First-principles data

Within transition-state theory on HSE06-D3(BJ)//r2SCAN+rVV10, the reaction AsH3(g) → AsH2* + H* (dissociative adsorption; AsH2 goes to the In atom and H to the As atom) at two bonded surface atoms (bare In and bare As) on clean GaAs(110) surface (1.35 nm² surface cell) (remark: r2SCAN+rVV10 missed its lab check on barriers) is found to have a log₁₀ of the rate of crossing the barrier from the gas, per free site, in s⁻¹, at p = 1 Torr and T = 400 °C of -1.5, a log₁₀ of the rate of crossing the barrier from the gas, per free site, in s⁻¹, at p = 1 Torr and T = 550 °C of -0.7, a log₁₀ of the rate of crossing the barrier from the gas, per free site, in s⁻¹, at p = 1 Torr and T = 700 °C of -0.1, a log10 of the rate coefficient in s⁻¹ for crossing the barrier out of the adsorbed state at 400 °C of 3.1, a log10 of the rate coefficient in s⁻¹ for crossing the barrier out of the adsorbed state at 550 °C of 4.8 and a log10 of the rate coefficient in s⁻¹ for crossing the barrier out of the adsorbed state at 700 °C of 6.0.

the gas-phase oxidative addition RhCl(CO)2 + PH3 → RhH(PH2)Cl(CO)2 was studied in PW6B95-D3(BJ)//ωB97X-D3(BJ) (remark: the same calculation in ωB97M-V missed its lab check on activation energies), where its enthalpic barrier at 298 K from infinitely separated reactants along the singlet reaction path equals -35.4 kJ/mol.